Calculated properties

NiAuAgSn2 [P3m1] / r²SCAN / density of states N(E) averaged over approximately EF ± 0.2 eV: 0.314 states/eV per atom
SrNa4As2 [R-3m, #166] / DD-r2SCANH / calculated electronic band gap: 1.38 eV